crystal	symmetry	case	theory	remark	result
α-Al2O3	R-3c	Si on Al's site next to Zr on Al's site, charge +1, spin 1/2, about C1 symmetry, nucleus: O with 3 Al at 1.84 to 1.93 Å and 1 Zr at 2.09 Å, 2.09 Å from the atom with the most spin	DD-PBE0 on HSE06 geometries	this charge is never the stable one	isotropic ¹⁷O hyperfine coupling a -1.66 MHz; axial ¹⁷O hyperfine coupling b (A∥ = a + 2b) -4.71 MHz; quadrupole coupling eQVzz/h of ¹⁷O -2.66 MHz; net spin on the atom (in its Voronoi cell) 0.055 electrons
monoclinic HfO2	P21/c	Ti on Hf's site next to interstitial N, charge 0, spin 1/2, about C1 symmetry, nucleus: O with 3 Hf at 2.05 to 2.09 Å, 3.17 Å from the atom with the most spin	HSE06	this charge is never the stable one	isotropic ¹⁷O hyperfine coupling a -8.25 MHz; axial ¹⁷O hyperfine coupling b (A∥ = a + 2b) -4.56 MHz; quadrupole coupling eQVzz/h of ¹⁷O -1.24 MHz; field-gradient asymmetry η 0.87; net spin on the atom (in its Voronoi cell) 0.024 electrons; net s spin on the atom (in its PAW sphere) 0.001 electrons